First-principles data

| Formula | Functional | Adatom–Mg bond length (shortest) at the lowest-barrier diffusion transition state [Å] | Adatom height at the transition state of the easiest hop, relative to the clean surface's outermost atom [Å] | abs(μ_spin) on the adatom (Hirshfeld, easiest-hop saddle) [μB] |
|---|---|---|---|---|
| lone Mn ad-atom on Mg(0001) | r²SCAN+rVV10 | 2.84 | 2.03 | 4.97 |